DFT results

Q: What does r2SCAN+rVV10 with HSE06 band edges give for F-43m AlSb(100)/Fm-3m AgBr(100)?
A: The E_v(AlSb) - E_v(AgBr) is 0.779 eV and the E_c(AlSb) - E_c(AgBr) is 0.389 eV.

Q: What does r2SCAN+rVV10 with HSE06 band edges give for P6₃mc CdSe(11-20)/P4₂/nmc ZrO₂(001)?
A: The E_v(CdSe) - E_v(ZrO₂) is 2.39 eV and the E_c(CdSe) - E_c(ZrO₂) is -1.84 eV.

Task: estimate the r2SCAN+rVV10 with HSE06 band edges result for Pmc2₁ AlInN₂(010) [wurtzite (10-10)]/P2/c InTaO₄(010).
Answer: E_v(AlInN₂) - E_v(InTaO₄) 2.21 eV and E_c(AlInN₂) - E_c(InTaO₄) -0.631 eV

Q: What does r2SCAN+rVV10 with HSE06 band edges give for Fm-3m K₂Se(110)/P2₁/c La₂Si₂O₇(011)?
A: The E_v(K₂Se) - E_v(La₂Si₂O₇) is 1.51 eV and the E_c(K₂Se) - E_c(La₂Si₂O₇) is -2.47 eV.

Q: What does r2SCAN+rVV10 with HSE06 band edges give for Pnma PbBi₂S₄(001)/I-42d CuInSe₂(110)?
A: The E_v(PbBi₂S₄) - E_v(CuInSe₂) is -0.838 eV and the E_c(PbBi₂S₄) - E_c(CuInSe₂) is -0.297 eV.

Q: What does r2SCAN+rVV10 with HSE06 band edges give for C2/c Y₂MoO₆(100)/Pnma Cs₂S(100)?
A: The E_v(Y₂MoO₆) - E_v(Cs₂S) is -1.79 eV and the E_c(Y₂MoO₆) - E_c(Cs₂S) is -1.67 eV.

Task: estimate the r2SCAN+rVV10 with HSE06 band edges result for F-43m CdS(110)/C2/m As₂Te₃(201).
Answer: E_v(CdS) - E_v(As₂Te₃) -1.13 eV and E_c(CdS) - E_c(As₂Te₃) 0.311 eV

Task: estimate the r2SCAN+rVV10 with HSE06 band edges result for F-43m BeS(110) on P-3m1 La2O3(0001).
Answer: E_v(BeS) - E_v(La₂O₃) 1.32 eV and E_c(BeS) - E_c(La₂O₃) 0.128 eV